α-cristobalite SiO<sub>2</sub>(101) with 4.9 Q³ silanols/nm², C atom (in C12H30HfN3; bonded to 2 H, N and C; one of 6 alike) of the adsorbed product of the step O-H* + Hf(NEt2)4 → O-Hf(NEt2)3* + HNEt2, adsorbed at an areal density of 0.61/nm² by PBEsol ΔSCF on r2SCAN+rVV10 geometries (remark: not checked against measurements; the product may have lower forms) => core-level C 1s binding-energy shift (relative to C bonded to 2 H, N and C in gaseous Hf(NEt2)4, a mean over 8 such atoms) -0.18 eV